r²SCAN+D3(BJ) gives C2H6N10S2 in P-1, #2 (-1% equibiaxial strain in (001)) an atomic volume of 10 Å^3/atom.